Calculated properties

formula & case & method & remark & adsorption energy before reaction (negative if bound) [eV] & reaction energy (from the separated reactants to the separated products) [eV] & reaction energy (from the separated reactants to the adsorbed products, before desorption) [eV] & desorption energy of the gaseous product [eV] \\
\hline
H/Si(001)-(2×1) surface & reaction Ga(CH3)3(g) + H* → Ga(CH3)2* + CH4(g) (exchange with a surface group; the two bonds swap partners) at a surface Ge atom next to Si, 2.36 nm² cell & HSE06-D3(BJ)//r²SCAN+rVV10 with a CCSD(T) cluster correction & not checked against measurements & -0.51 & -1.19 & -1.36 & 0.17 \\